compound; symmetry; case; theory; surface energy σ [J m-2]
BaNi₂Ga₂; I4/mmm; (100) facet, 4.2 Å film; PET-OMat-S (machine-learned potential); 0.66